DFT results

Formula; Space group; Case; Functional; net magnetization [μB/atom]
full-Heusler FeCo2In; -; at 3 GPa; PBEsol; 1.3
CsRbFe4As4; #65; -1.2% biaxial strain in the (100) plane; LDA; 0.3